First-principles data

compound & symmetry & case & functional & remark & electron-phonon interaction constant lambda & 300 K electron mean free path [nm] & measured \\
\hline
WC-type NbN & - & ε_biax = +2% in the (112̄0) plane & DFT-PBEsol & doubtful & 0.090 & 24.70 & unstrained NbN (phase not stated): electron–phonon coupling constant 0.95 (femtosecond pump-probe reflectivity) \\
B1 ZrC & - & sheared by +3.38% between the [110] and [001] axes & DFT-PBEsol & - & 0.171 & 22.29 & - \\
L12 Zr₃Al & - & under 4 GPa & DFT-r2SCAN & - & 0.433 & 4.682 & - \\
B2 RuSi & - & - & DFT-r2SCAN & - & 0.158 & 41.93 & - \\
rock-salt LaS & Fm-3m & - & DFT-PBEsol & - & 0.349 & 8.065 & - \\
B2 MgAu & Pm3̄m, cubic & - & DFT-r2SCAN & - & 0.394 & 15.94 & - \\
B2 YZn & - & - & DFT-PBEsol & - & 0.780 & 1.962 & - \\
cubic IrSn₂ & Fm3̄m, cubic & - & DFT-PBEsol & - & 0.494 & 8.125 & - \\